[DFT (r2SCAN)] CaNd3ON3 [P4/mmm, no. 123], temperature: 600, doping: 20: conductivity mass with 10²⁰ electrons per cm³ at 600 K = 0.26 mₑ, complexity factor with 10²⁰ electrons per cm³ at 600 K = 1.8, peak power factor with electrons at 600 K for 10 fs along the best axis = 22.3 μW/(cm K²), conductivity mass with 10²⁰ holes per cm³ at 600 K = 0.52 mₑ, complexity factor with 10²⁰ holes per cm³ at 600 K = 4.7, peak power factor with holes at 600 K for 10 fs along the best axis = 91.9 μW/(cm K²)